When an O atom (bonded to 3 Al at 1.74 to 1.99 Å; 2.5 Å from the defect's centre; 5.3 Å into the amorphous Al2O3 from the interface) at an O vacancy (charge +2; 5.2 Å into the amorphous Al2O3 from the interface) in a stack of amorphous InGa3Zn2O8 with an amorphous Al2O3 overlayer is calculated with PBEsol ΔSCF on HSE06 geometries (remark: atoms' shifts narrowly missed their lab check; one small model of the interface), the core-level O 1s binding-energy shift (relative to the mean line inside the amorphous Al2O3 without the defect) is 0.26 eV, the initial-state part of the O 1s shift (relative to the mean line inside the amorphous Al2O3 without the defect) is 0.42 eV and the final-state (screening) part of the O 1s shift (relative to the mean line inside the amorphous Al2O3 without the defect) is -0.16 eV.
We ran harmonic transition-state theory on rev-vdW-DF2 on the reaction RuH(PF3)4* → Ru(PF3)4* + H* on Ru(0001) (remark: this method missed its lab check on barriers) and found that its log10 of the backward rate constant in s⁻¹ (300 °C, per site at unit coverages) is 9.3.
We ran HSE06 on a C_Si-Na_i pair in alpha-quartz silica (charge 0, spin 1/2, about C1 symmetry, nucleus: Si with 4 O at 1.61 to 1.62 Å, 2.9 Å from the atom with the most spin) (remark: the isotropic part lacks core polarization) and found that its principal ²⁹Si hyperfine value (smallest in size) is -46.3 MHz, its principal ²⁹Si hyperfine value (middle in size) is -46.4 MHz and its principal ²⁹Si hyperfine value (largest in size) is -57.4 MHz.
When a Mg_Hf-S_O pair in baddeleyite-type hafnium oxide (charge +1, spin 1/2, on the O site with 3 Hf at a mean 2.08 Å, about C1 symmetry, nucleus: S with 1 O at 1.61 Å, 1 Mg at 2.43 Å and 2 Hf at 2.70 to 2.95 Å, part of the defect and with the most spin) is calculated with DD-PBE0 on HSE06 geometries (remark: this charge is never the stable one; the isotropic part lacks core polarization), the isotropic ³³S hyperfine coupling a is 88.4 MHz and the axial ³³S hyperfine coupling b (A∥ = a + 2b) is 66.5 MHz.
We ran DD-PBE0 on HSE06 geometries on a Be_Si-F_i pair in 4H-silicon carbide (P63mc) (4H polytype, charge 0, spin 1/2, on the hexagonal site of Si, about Cs symmetry, nucleus: Si with 4 C at 1.84 to 1.89 Å, 1.84 Å from the atom with the most spin) (remark: the isotropic part lacks core polarization) and found that its isotropic ²⁹Si hyperfine coupling a is 25.7 MHz and its axial ²⁹Si hyperfine coupling b (A∥ = a + 2b) is 0.88 MHz.
We ran HSE06 ΔSCF on a Ge atom (bonded to 1 P at 2.40 Å and 3 Ge at 2.44 to 2.47 Å; bonded to the added P; 1.9 Å into the Ge from the interface) at a Ge dangling bond (backed by two Ge and one O) with P in place of the Ge (charge 0; 0.3 Å into the Ge from the interface) in a stack of Ge(001) with an overlayer of HfO2 (remark: atoms' shifts narrowly missed their lab check; one small model of the interface; includes a wider rearrangement of the stack) and found that its core-level Ge 2p binding-energy shift (relative to the same atom without the defect) is 0.06 eV.
We ran rev-vdW-DF2 on the band of the bend of SiH bonded to two Ge and Si (the lower in wavenumber of 2 such; one mode per cell) at the reacting site after the step BH3(g) → BH2* + H* (at the two atoms of one dimer (bare Si and bare Si)) on clean Si0.25Ge0.75(001)-(2×1) surface (2.5 nm² cell) (remark: the product may have lower forms) and found that its harmonic wavenumber is 522 cm-1.
We ran r2SCAN on Fe diffusing by the vacancy mechanism in titanium monosilicide (Pnma) (on Ti's site, paired with a vacancy of Ti, axes b < c < a) and found that its Bader charge of Fe (at the transition state) is 0.29 e, its magnetic moment of Fe (at the transition state) is 2.61 μB, its relaxation volume (at the transition state) is 1.1 Å³, its shortest Fe-Si distance (at the transition state) is 2.49 Å and its shortest Fe-Ti distance (at the transition state) is 2.86 Å.
We ran PBEsol on HSE06 geometries on a Ni_Hf center in zircon-type hafnium silicate (charge -2, spin 1, about C2v symmetry, nucleus: O with 1 Si at 1.61 Å, 1 Ni at 2.07 Å and 1 Hf at 2.18 Å, 2.07 Å from the atom with the most spin, mean of 2 alike) and found that its isotropic ¹⁷O hyperfine coupling a is -27.5 MHz, its axial ¹⁷O hyperfine coupling b (A∥ = a + 2b) is -4.39 MHz, its quadrupole coupling eQVzz/h of ¹⁷O is 3.12 MHz and its net spin on the atom (in its Voronoi cell) is 0.046 electrons.
We ran DD-r2SCAN on a Cu_Ga center in cubic gallium phosphide (net spin 1 μB at charge -1 and 0 μB at charge -2) (remark: such values missed their lab check) and found that its emission width at 0 K (electron capture at charge -1) is 0.13 eV and its emission width at 0 K (hole capture at charge -2) is 0.13 eV.
We ran PBE0-D3(BJ)/SMD//B3LYP-D4 on the aqueous reaction of H3PO4 with TiF3-NHTi(OH)3 (a model cluster for the oxidised surface of titanium nitride) that breaks the Ti–N bond (3 further explicit waters, etchant at 1 mol/L, a path on which the metal first binds the new group) (remark: this method missed its lab check; includes the metal's uptake of water; the metal may hold too few waters; forms with a further bridge, which can be much lower, were left out) and found that its Gibbs energy of the reactant complex relative to the separated reactants (25 °C) is -66.4 kJ/mol, its Gibbs energy of the first transition state relative to the separated reactants (Ti-O forms, 25 °C) is -45.0 kJ/mol, its Gibbs energy of the intermediate relative to the separated reactants (with the bond whole and a new group other than water on the metal, 25 °C) is -93.1 kJ/mol and its Gibbs energy of the product complex relative to the separated reactants (25 °C) is -154.9 kJ/mol.
We ran r2SCAN+rVV10//rev-vdW-DF2 on the reaction Ir(EtCp)(chd)* → Ir(cyclo[CH2CHCHCHCHCH])(EtCp)* + H* on Ir(211) precovered with 7.7 O per nm² (1.82 nm² cell, chd: 1,3-cyclohexadiene) (remark: the same calculation in rev-vdW-DF2 missed its lab check on clean surfaces' barriers; a lower path may have been missed) and found that its energy of the transition state relative to the gas-phase reactant is -3.20 eV.